First-principles data

cubic Cu (111)/tetragonal AgGaS2 (110), fit 4 by r2SCAN+rVV10 (remark: this method failed a lab check: work of separation) => work of separation 1.40 J/m2
Bi (0001)/BiOBr monolayer by r2SCAN+rVV10 => unrelaxed separation energy per unit area 0.272 J/m2, interfacial separation d_int 3.10 angstrom, work function Φ of the contact 4.06 eV, ΔE_vac on adding the sheet 0.435 eV